Calculated properties

| crystal | symmetry | case | method | remark | electron effective mass [m_e] |
|---|---|---|---|---|---|
| MgTl2CdF6 | P4/mmm | - | GLLB-SC | - | 0.56 |
| C6H8Cl2N2Pd | #13 | (010) plane strained biaxially by -1% | r2SCAN+rVV10 | - | 1.66 |
| barium molybdenum oxide Ba2MoO5 | #107 | - | PBEsol | - | 2.14 |
| SiIBr2 | C2/m | - | rev-vdW-DF2 | - | 0.98 |
| SrSbO3 | #12 | - | TASK | - | 0.33 |
| InAl4PSb4 | #82 | - | PBEsol | - | 0.31 |
| strontium lead hafnium oxide SrPbHf2O6 | #44 | - | MN15-L | doubtful | 0.47 |
| InSiP | #160 | - | r2SCAN | doubtful | 0.19 |